Computed values

Within r2SCAN ΔSCF, a Ga atom (with a share of the trapped electrons; neighbours O at 1.91, 1.92 and 1.96 Å; nearest metal Ga at 2.48 Å; 1.51 Å from the defect) at an O vacancy (charge 0; the missing O was bonded to 3 Ga; nearest metals Ga at 1.5 Å, Ga at 1.5 Å, Ga at 3.4 Å, Ga at 3.7 Å and Ga at 3.7 Å) in amorphous In-Ga-O with In:Ga = 1:5 (remark: not checked against measurements; a learned potential made the glass; includes a lasting rearrangement of the glass) is found to have a Ga 2p chemical shift in binding energy, referenced to the average of all Ga sites in the defect-free film of -0.44 eV.

Within r2SCAN ΔSCF, a Ga atom (with a share of the trapped electrons; neighbours O at 1.90, 1.92 and 1.93 Å; nearest metal Ga at 2.42 Å; 1.61 Å from the defect) at an O vacancy with one H 3.6 Å away (charge -1; as H on metal; the missing O was bonded to 2 Ga and 1 Zn; the metals nearest to the vacant site are Ga at 1.5 Å, Ga at 1.6 Å, Zn at 2.1 Å, Ga at 3.2 Å and Ga at 3.2 Å) in amorphous Ga-Zn-O with Ga:Zn = 2:1 (remark: not checked against measurements; a learned potential made the glass; metals trap two of the electrons; includes a lasting rearrangement of the glass; without the cell's charged background, about 0.2 eV higher per unit of positive charge) is found to have a Ga 2p chemical shift in binding energy, referenced to the average of all Ga sites in the defect-free film of -0.53 eV.

A Ga atom (neighbours O at 1.84, 1.86 and 1.87 Å; H at 1.52 Å; nearest metal Ga at 3.18 Å; 1.52 Å from the defect) at an O vacancy holding two H (charge 0; as two H on metals; the missing O was bonded to 3 Ga; nearest metals Ga at 1.9 Å, Ga at 2.2 Å, Ga at 2.6 Å, Ga at 2.7 Å and Ga at 2.9 Å) in amorphous Ga₂O₃ was studied in HSE06 ΔSCF on r2SCAN geometries (remark: not checked against measurements; a learned potential made the glass), where its Ga 2p chemical shift in binding energy, referenced to the average of all Ga sites in the defect-free film equals -0.65 eV.

Within LAK ΔSCF on r2SCAN geometries, a Ga atom (neighbours O at 1.81, 1.83, 1.90 and 1.93 Å; nearest metal Ga at 2.74 Å; 2.48 Å from the defect) at interstitial H (charge +1; as a hydroxyl; nearest metals Ga at 2.5 Å, Ga at 2.5 Å, Ga at 2.8 Å, Zn at 3.1 Å and Zn at 3.3 Å) in amorphous Ga-Zn-O with Ga:Zn = 5:1 (remark: not checked against measurements; a learned potential made the glass; without the cell's charged background, about 0.2 eV higher per unit of positive charge) is found to have a Ga 2p chemical shift in binding energy, referenced to the average of all Ga sites in the defect-free film of 0.63 eV.

Within LAK ΔSCF on r2SCAN geometries, a Ga atom (with a share of the trapped electrons; neighbours O at 1.91, 1.95 and 1.95 Å; nearest metal Ga at 2.48 Å; 4.45 Å from the defect) at an O vacancy holding one H (charge -1; as H on metal; the missing O was bonded to 1 In and 3 Ga; nearest metals Ga at 1.8 Å, Ga at 2.0 Å, In at 2.5 Å, Ga at 2.5 Å and Ga at 3.1 Å) in amorphous In-Ga-Zn oxide (In:Ga:Zn = 1:4:1) (remark: not checked against measurements; a learned potential made the glass; metals trap two of the electrons, and in HSE06 such forms are almost never as stable as charge +1; without the cell's charged background, about 0.2 eV higher per unit of positive charge) is found to have a Ga 2p chemical shift in binding energy, referenced to the average of all Ga sites in the defect-free film of -0.60 eV.